Compound  Space group  System  Functional  Result
CsAsF4  C2  (100) facet, 11.4 Å thin film  r²SCAN  theoretical minimum direct band gap 5.356 eV
Nb5Cu  P4/mmm  (110) facet, 4.7 Å thin film  PET-OMat-S (machine-learned potential)  surface energy γ 2.04 J/m2